Simulation summary

We ran HSE06-D3(BJ)//r2SCAN+rVV10 on the reaction MoO2Cl2 → MoO2Cl* + Cl* at a full inhibitor layer of butanethiol (bound by BuSH + F* → C4H9S* + HF; 4.2 per nm²), less one molecule per cell, on amorphous HfO2 with a surface F density of 6.7 nm⁻² (1.19 nm² periodic slab model) (remark: not checked against measurements; an unconfirmed saddle; one patch of a glass that a learned potential made; the slab has a lower form) and found that its ΔE_TS, inhibited minus uninhibited surface, each at its best site is 0.92 eV.